Calculated properties

[full matrix elements in PBEsol, on HSE06's bands] CdGeO3 ilmenite (R-3): hole mobility from full matrix elements = 3 cm²/(V s)
[full matrix elements in PBEsol, on HSE06's bands] chalcopyrite CuAlS2 (I-42d): hole mobility from full matrix elements = 57 cm²/(V s)
[full matrix elements in PBEsol, on HSE06's bands] ilmenite-type lithium niobate (R-3, rhombohedral): hole mobility from full matrix elements = 9 cm²/(V s)
[full matrix elements in PBEsol, on HSE06's bands] P2S6Sn (R3, rhombohedral) (remark: not converged): hole mobility from full matrix elements = 14 cm²/(V s)